r2SCAN predicts that Zr4InGe (space group #124) has a 450 nm reflectance of 46 %, a 550 nm reflectance of 50 %, a 633 nm reflectance of 52 % and a 650 nm reflectance of 53 %.